Computed values

r²SCAN gives Mg₄Cu₈Ge₄Te₁₅S(201) surface (space group #8) (remark: may be polar) a surface energy of 0.43 J/m². r2SCAN, harmonic predicts that orthorhombic silver indium disulfide has a lowest optical phonon at Γ (negative if imaginary) by r2SCAN of 32 cm⁻¹, a highest phonon at Γ without the LO shift by r2SCAN of 329 cm⁻¹, a lowest phonon among the waves that double the cell (negative if imaginary) by r2SCAN of 29 cm⁻¹, a most imaginary phonon (negative, or 0 if there is none) by r2SCAN of 0 cm⁻¹, a top of the phonon spectrum by r2SCAN of 344 cm⁻¹ and a mean phonon frequency by r2SCAN of 171 cm⁻¹. RPBE gives Sn₇In₆(112̄6) surface (space group #166) a surface energy of 0.21 J/m². vdW-DF-cx gives Ta2NbS6 (space group P-31m) a density of 6.39 g/cm³, an energy above competing phases of 26 meV/atom and a states at Fermi level of 0.51 per eV per atom. r2SCAN+rVV10 gives the (111) surface of PbLaSe3 (space group P21/c) (remark: perhaps lowered by a distortion) a surface energy of 0.28 J/m². r²SCAN predicts that ErIrIn (space group P-62m) has a density of 12.65 g/cm³, an energy above competing phases of 7 meV/atom and a states at Fermi level of 0.58 per eV per atom. HSEsol gives Cu9Al27As17NSe18 (space group Pmm2) a computed band gap with spin-orbit coupling of 1.58 eV, a density of 4.32 g/cm³ and an energy above competing phases of 35 meV/atom. the study of adsorption in HSE06+D4 (starting from r2SCAN+rVV10's structures) gives PtCuSbS₂(010) surface (space group #36) (slab: large) an adsorption energy of H2O by HSE06+D4 of -0.54 eV. HSE06 predicts that cubic barium metastannate has a computed band gap of 2.62 eV. Measurements on BaSnO3 (Pm-3m) find a band gap of 2.99 eV (cubic perovskite, single crystal, 298 K, indirect, melt-grown, undoped, optical absorption). HSE06 gives byströmite (magnesium antimonate) a least vertical distance from the electrons' band to the next, near its edge, in HSE06, up to 5 eV of 2.11 eV. r2SCAN+rVV10 predicts that In₂Ag₂Se₃S(201̄) surface (space group #5) has a surface energy of 0.49 J/m². vdW-DF3-opt2 gives ZnBa₂ (space group #139) a magnetic moment of 0.00 μB per atom. r²SCAN predicts that Sc2Zr3Ge4 (space group P41212) has a volume of 19.7 Å³ per atom. r²SCAN gives AlMg₂AgSe₄ (space group #31) a magnetic moment of 0.00 μB per atom. r²SCAN gives rock-salt hafnium(III) nitride (space group #225) an elongation of the equilibrium shape of 1, a flatness of the equilibrium shape of 1, a share of the equilibrium shape on its main form of face of 71 %, a mean surface energy of the equilibrium shape of 1.793 J/m², a formation energy of a 5 nm particle of -1.736 eV per atom and a sphericity of the equilibrium shape of 0.87. r2SCANh gives AlGa₂₆N₂₇ (space group #225) a magnetic moment of 0.00 μB per atom. r²SCAN gives LaAsP4 (space group P21/m) a computed band gap of 0.27 eV. the study of doping limits (r2SCAN+rVV10, against HSE06's band edges) predicts that Al2GeSe (space group I-42d) has a n-type doping limit below the conduction-band bottom of 0.24 eV and a p-type doping limit above the valence-band top of 0.36 eV. r2SCAN+rVV10 predicts that the (010) surface of K2Th2Se5 (space group Cmcm) has a surface energy of 0.54 J/m². r²SCAN predicts that Cu₉Mg₂Y (space group #194) has a magnetic moment of 0.00 μB per atom. HSE06 gives BeZn₃S₄ (space group #121) a computed band gap of 3.92 eV. HSE06 gives Bi₂CaTe₄ (space group #166) a computed least direct gap of 1.61 eV, a computed band gap with spin-orbit coupling of 0.53 eV, a density of 6.39 g/cm³ and an energy above competing phases of 23 meV/atom. r2SCAN+rVV10 predicts that the point defect V_Hg⁰ in ordered Mg₀.₅Hg₀.₅Se (space group #31) (Hg-rich regime) has a formation energy of 2.29 eV. r2SCAN+rVV10 gives InZnGeAs₃(110) surface (space group #122) an ionization energy of 5.08 eV.